carbon (Fd-3m)
functional: GW (G0W0@LDA)
calculated E_g^dir: 7.366 eV
experiment: smallest direct gap = 7.12 eV (diamond, single crystal, 133 K, reflectance)